Formula	Symmetry	Case	Theory	Remark	Result
CIn2SV	P-6m2	-	BLYP	without LO-TO splitting	highest-frequency Γ mode without LO–TO splitting 403 cm^-1
CdMgO6Sn2	R3	+0.75% equibiaxial strain in (10-10)	PBEsol	-	c-axis length 14.54 Å; mass density 6.376 g cm⁻³; mean nearest-neighbour distance 2.074 Å; shortest Sn–neighbor distance in the first coordination shell 2.049 Å; longest Sn bond length in the first coordination shell 2.138 Å; strain perpendicular to the (10-10) plane -0.589 %
BAlN2	P3m1	-	PBEsol	-	mass density 3.341 g cm⁻³; mean nearest-neighbour distance 1.658 Å; length of lattice vector a 2.842 Å; c-axis length 9.355 Å; B-site bond length averaged over the 4 nearest neighbours 1.676 Å
Cu7Ni	Fm-3m	-2.4% biaxial strain in the (001) plane	PET-OMat-S (machine-learned potential)	-	V/N 11.4 Å^3/atom